First-principles data

O monovacancy close to the am-SiO2/beta-Ga2O3(-201) heterointerface, d = 3.0 Å from interface 1 into a-SiO2, local coordination 2 × Si by HISS (remark: one site in one model; shallow levels aren't counted) => equilibrium charge state for EF at EV of β-Ga2O3 2 e, stable charge state at EF = CBM of β-Ga2O3 0.00 e
W on Ga's site with added H near the interface of amorphous Al2O3 on β-Ga2O3(-201), 0.3 Å from interface 1 on the β-Ga2O3 side by TASK (remark: one site in one model; shallow levels aren't counted; the passivant doesn't stay bonded at the defect; includes a wider rearrangement of the stack; its depth differs with its charge) => equilibrium charge state for EF at EV of β-Ga2O3 4 e, stable charge state at EF = CBM of β-Ga2O3 -3 e